Simulation summary

r²SCAN+rVV10 gives a Pca2_1 Hf0.5Zr0.5O2 (110) slab in vacuum (3 cation layers) (polar axis c, Hf and Zr in alternate planes, bare) (remark: not checked against measurements; it may have no barrier to the lower form; only metastable) an average bond length d_avg of O coordinated to 2 metal atoms at the surface with lower E_vac of 2.02 Å, a mean Bader (AIM) charge per O atom bonded to 2 cations at the face whose vacuum level lies lower of -1.25 e, an average bond length d_avg of O coordinated to 3 metal atoms at the surface with lower E_vac of 2.12 Å and a mean Bader (AIM) charge per O atom bonded to 3 cations at the face whose vacuum level lies lower of -1.31 e.
r²SCAN+rVV10 predicts that a Pca2_1 HfO2 (111) slab in vacuum (5 cation layers) (polar axis c, at -3% biaxial strain, with 1 × (OH⁻ added on the positive face and H⁺ added on the negative face) per 42 Å² cell) (remark: not checked against measurements) has an avg. O bond length (O CN = 2, negative polar face) of 1.98 Å, a mean Bader charge qB of oxygen with 2 cation neighbours at the negatively polarised face of -1.27 e, an avg. O bond length (O CN = 3, negative polar face) of 2.11 Å, a mean Bader charge qB of oxygen with 3 cation neighbours at the negatively polarised face of -1.32 e, an avg. O bond length (O CN = 4, negative polar face) of 2.15 Å and a mean Bader charge qB of oxygen with 4 cation neighbours at the negatively polarised face of -1.32 e.
r²SCAN+rVV10 predicts that a Pca2_1 ZrO2 (101) slab in vacuum (8 cation layers) (polar axis c, at -3% biaxial strain, with 1 × (OH⁻ added on the positive face and H⁺ added on the negative face) per 35 Å² cell) (remark: not checked against measurements) has an avg. O bond length (O CN = 2, negative polar face) of 1.97 Å, a mean Bader charge qB of oxygen with 2 cation neighbours at the negatively polarised face of -1.25 e, an avg. O bond length (O CN = 3, negative polar face) of 2.13 Å, a mean Bader charge qB of oxygen with 3 cation neighbours at the negatively polarised face of -1.31 e, an average cation–OH bond length for 2-fold coordinated OH on the negative polar surface of 2.22 Å and a mean q_Bader of OH bound to 2 cations (P− surface) of -0.71 e.